Calculated properties

CaMg₂S₃ (Immm)
functional: PBEsol
direction-averaged hole mass mh (harmonic mean): 0.533 m_e
Hill shear modulus: 46.42 GPa
E_VRH: 114.3 GPa
Hill-averaged Poisson ratio: 0.232
polycrystalline P-wave velocity: 7.041 km s⁻¹

Tl₂O₂ClI (Pmm2)
functional: r2SCAN+D3(BJ)
V/N: 23.6 Å³ per atom

rock-salt calcium oxide (Fm3̄m), +3% uniaxial strain along [110], other dimensions held
functional: r2SCAN
average nearest-neighbor distance ⟨dNN⟩: 2.405 Å
smallest first-neighbour distance of calcium: 2.405 Å
longest Ca bond length in the first coordination shell: 2.441 Å

Rb₂HgGeSe₄ (I4̄2m), -0.5% biaxial strain in the (100) plane
functional: HSE06
calculated bandgap: 2.51 eV